At the ωB97X-D3(BJ) level, gaseous Cr(C2Me2)(CO)4⁺ (doublet, cation of: (2-butyne)tetracarbonylchromium) shows a shortest centre–ligand Cr–C bond distance of 1.923 angstrom, a longest center-to-ligand Cr–C distance of 2.004 angstrom, a minimum bond angle θ(C–Cr–C) of 87 degrees, a largest angle subtended at Cr by two C atoms of 172 degrees, a smallest C-Cr-C2Me2 angle of 94 degrees and a largest C-Cr-C2Me2 angle of 130 degrees.